DFT results

rev-vdW-DF2 gives the band of the Si-O stretch of OH bonded to Si (mixed with the bend of OH bonded to Si; motion of the slab's own bonds; the lower in wavenumber of 2 such; 2 modes per cell) at the reacting site before the step O-MoOCl3* + H2O → O-MoOCl2(OH)* + HCl (earlier: MoOCl4 binds at O-H and loses Cl as HCl) on α-cristobalite SiO2(101) slab bearing 4.9 single silanols (≡Si-OH) per square nanometer of surface (simulation cell of 1.6 nm²) (remark: such values missed their lab check in r2SCAN+rVV10; less sure, as it couples to atoms that were held) a harmonic freq. (intensity-weighted avg.) of 863 cm^-1.